Calculated properties

terbium indium arsenide (TbInAs) (P-6m2) by PBEsol => D(E) averaged from about 0.2 eV below to about 0.2 eV above EF 3.046 states/eV per atom, average electron speed at the Fermi level 0.979 10⁵ m/s, spin polarization P close to the Fermi level -83.20 %, largest single-site spin moment (m_max) 5.606 μ_B
intermetallic Zr6CoAl2 (P-62m), uniaxially strained by +3% along [11-20] by PBEsol (remark: doubtful: the k-mesh, or the interpolation on it, may be too coarse) => D(E) averaged from about 0.2 eV below to about 0.2 eV above EF 1.141 states/eV per atom
intermetallic MnFe3Ni4 (I4/mmm) by revTPSS => D(E) averaged from about 0.2 eV below to about 0.2 eV above EF 0.836 states/eV per atom, spin polarization P close to the Fermi level -47.57 %, largest single-site spin moment (m_max) 3.121 μ_B
Ge4Si3C (P3m1) by LDA => D(E) averaged from about 0.2 eV below to about 0.2 eV above EF 0.109 states/eV per atom
FeCo6 (R-3m), +1.5% biaxial strain in the (0001) plane by PBEsol => D(E) averaged from about 0.2 eV below to about 0.2 eV above EF 1.109 states/eV per atom, spin polarization P close to the Fermi level -65.56 %, largest single-site spin moment (m_max) 2.412 μ_B, strain-induced change in total energy 6.437 meV/atom, avg. in-plane stress (+ = tension) 6.453 GPa
intermetallic CuAl7 (C2/m), -3.6% (001) biaxial strain by PBEsol => D(E) averaged from about 0.2 eV below to about 0.2 eV above EF 0.361 states/eV per atom, strain-induced change in total energy 20.24 meV/atom, avg. in-plane stress (+ = tension) -5.985 GPa
Nb2Se3Te, sheet, +3% biaxial strain in its plane by PW91 => D(E) averaged from about 0.2 eV below to about 0.2 eV above EF 0.870 states/eV per atom
IrPtNi2Si4 (Pm) by LDA => D(E) averaged from about 0.2 eV below to about 0.2 eV above EF 0.276 states/eV per atom
platinum molybdenum sulfide (PtMoS4) (P-6m2) by PBE => D(E) averaged from about 0.2 eV below to about 0.2 eV above EF 0.521 states/eV per atom
PdCu3 (Pm-3m), on the lattice of PdAu3 by WC => D(E) averaged from about 0.2 eV below to about 0.2 eV above EF 0.416 states/eV per atom, average electron speed at the Fermi level 6.682 10⁵ m/s
TaNb3As2P2 (Cm), +2% biaxial strain in the (001) plane, other dimensions held by revPBE (remark: doubtful) => D(E) averaged from about 0.2 eV below to about 0.2 eV above EF 0.178 states/eV per atom
VSnSe3S, sheet, +1.6% biaxial strain in its plane by PBEsol (remark: doubtful) => D(E) averaged from about 0.2 eV below to about 0.2 eV above EF 0.440 states/eV per atom, spin polarization P close to the Fermi level 36.71 %
cubic niobium nitride, fixed ZrN cell by r2SCAN => D(E) averaged from about 0.2 eV below to about 0.2 eV above EF 0.568 states/eV per atom, average electron speed at the Fermi level 7.427 10⁵ m/s
TaNb3N4 (Pm), +1% uniaxial strain along [010], other dimensions held by LDA => D(E) averaged from about 0.2 eV below to about 0.2 eV above EF 0.306 states/eV per atom
PtNiSn2 (P-3m1) by vdW-DF => D(E) averaged from about 0.2 eV below to about 0.2 eV above EF 0.506 states/eV per atom, average electron speed at the Fermi level 7.423 10⁵ m/s
NbPdGe (P4/nmm) by LDA => D(E) averaged from about 0.2 eV below to about 0.2 eV above EF 0.666 states/eV per atom